Simulation summary

crystal  space group  theory  calculated band gap [eV]
Th$_{2}$PuAl$_{2}$  P4/mbm  PBE  0.00